the aqueous cleavage of the Si-O bond of Si(OH)3-OSi(CH3)3 (a cluster model of a silylated oxide or low-k film) by water (helped by H3PO4), 3 further explicit waters, etchant at 1 mol/L, associative path
functional: ωB97M-V/SMD//B3LYP-D4
remark: this method missed its lab check
ΔEel(separated reactants → product complex): -30.1 kJ/mol